Calculated properties

| compound | space group | case | functional | E_form [eV] |
|---|---|---|---|---|
| Zr8C3N4 | C2/m | neutral C vacancy (site 2 of 2), 30-atom cell, from the pure elements | PET-OMAD-S (machine-learned potential) | 1.4 |